Simulation summary

- SrCuO2 (space group Cmcm), W substituting for Cu, 1 in 8: r²SCAN electronic density of states near the Fermi level (within about 0.4 eV) 0.192 states/eV per atom
- Fe6AlGe (space group P-6m2, #187), neutral antisite germanium on the iron sublattice (site 2 of 2), 24-atom supercell: r²SCAN electronic density of states near the Fermi level (within about 0.4 eV) 0.558 states/eV per atom, spin polarization around the Fermi energy -35.81 %, total spin magnetic moment of the cell 42.57 μ_B, maximum local spin moment 2.667 μ_B
- ZrPd6In (space group P4/mmm, #123), scandium substituting for zirconium, site fraction 1/4: GGA-PBEsol (remark: doubtful: the average over energy may be far from the value at the Fermi level itself, and can even change the other way) electronic density of states near the Fermi level (within about 0.4 eV) 0.544 states/eV per atom
- NbVFe2 (space group P4/mmm, #123), neutral vanadium vacancy, 32-atom supercell: r2SCAN+rVV10 (remark: doubtful) electronic density of states near the Fermi level (within about 0.4 eV) 0.842 states/eV per atom, spin polarization around the Fermi energy 11.12 %, total spin magnetic moment of the cell 21.74 μ_B, maximum local spin moment 2.584 μ_B